First-principles data

orthorhombic La₄Ir₃Ga (space group Pmm2, No. 25), Pt_Ir (site 2 of 3), site fraction 1/12 / GGA-PBEsol / substitution energy: -1.0 eV
V5Pd (space group C2/m) / vdW-DF2 / density of states within about 0.4 eV of the Fermi energy: 1.089 states/eV per atom
tetragonal CaMg₅La₂ (space group I4/mmm, No. 139), (100) surface, d_slab = 9.9 Å / r²SCAN (remark: doubtful: the cells may differ in a second way, such as a distortion that only some of them made, so their differences needn't come from the stated change) / electron work function: 3.1 eV
hexagonal RhAl₃ (space group P6₃/mmc, No. 194), (112̄0) surface, d_slab = 4.3 Å / HSE / electron work function: 4.7 eV
MgHgZn4S6 (space group P3m1), neutral S vacancy (site 2 of 6), 36-atom cell, from the pure elements / HSE / defect formation energy: 3.9 eV
rhombohedral trisilver phosphate (space group R3c, No. 161), As_P, site fraction 1/8 / SG4 (remark: doubtful: it includes the strain energy of another functional's geometry) / substitution energy: 3.8 eV
Cu2CdSnSeTe3 (space group Cm) / HSEsol / calculated HOMO-LUMO gap: 0.574 eV
AuPd₂InSn₂, film with its surfaces parallel to the (101̄0) planes, ≈12-Å-thick layer with the outermost Sn substituted by Bi, indices in the ordered crystal's lattice basis / r²SCAN / density of states within about 0.2 eV of the Fermi energy: 0.305 states/eV per atom
tetragonal Pt₄Au₅ (space group I4/mmm, No. 139), (110) surface, d_slab = 12.1 Å / HSE (remark: doubtful) / density of states within about 0.2 eV of the Fermi energy: 0.428 states/eV per atom
Po2Bi2S (space group R-3m), sheet, 2 layers / HSE06+D3 / CBM effective mass: 0.06 m₀
cubic ordered FeGa₀.₅Al₀.₅ (space group Pm3̄m, No. 221), Ge_Ga (site 1 of 2), site fraction 1/8 / PBEsol+DMFT / maximum PM-phase persistent d-shell moment: 0.772 μ_B / maximum equal-time d-shell moment: 1.853 μ_B
trigonal CoAl₆Si₂ (space group P31m, No. 157), neutral Al_Si, 27-atom supercell, referenced to the pure elements / HSE (remark: doubtful: it includes the strain energy of another functional's geometry) / defect formation energy: 0.4 eV
monoclinic PbCdBr₂I₂ (space group C2/m, No. 12), neutral Br_I, 36-atom supercell, referenced to the pure elements / rVV10 / defect formation energy: -0.3 eV
trigonal ordered Cd₀.₇₅Zn₀.₂₅S₀.₂₅Se₀.₇₅ (space group P3m1, No. 156) / HISS / calculated widest DOS gap near the Fermi level E_F: 1.964 eV / calculated HOMO-LUMO gap: 1.964 eV
rhombohedral Y₂Ir₃Ga (space group R3̄m, No. 166) / GGA-PBEsol / density of states within about 0.4 eV of the Fermi energy: 0.645 states/eV per atom
lutetium cobalt oxide perovskite (space group Pnma, No. 62), (100) surface, d_slab = 8.1 Å / HSE / ionization energy: 6.8 eV